Simulation summary

formula	space group	functional	E_f [eV/atom]
intermetallic HfPtPd2	No. 139	LAK	-0.84
W2SeSTe2	P1	rVV10	-0.30